formula, symmetry, case, theory, computed bandgap [eV]
SiSn, R-3m, "+1% uniaxial strain along [0001], other dimensions held", OFR2, 0.00
GeZr2O6, Cm, on the lattice of HfZr2O6, TASK, 3.56